Simulation summary

Calculations on a C atom (bonded to O and Ru, and to 3 W of the surface) of intact adsorbed RuCpEt(CO)2 on bare W(110) slab (coverage 0.88 per nm²) with r2SCAN+rVV10 yield a bond distance R(C–O) of 1.36 Å, a bond distance R(C–Ru) of 2.06 Å, a shortest C–W bond length to the surface of 2.05 Å, a maximum C–W bond distance to the substrate of 2.39 Å and a z − z(top heavy atom of the adsorbate-free surface) of 1.3 Å.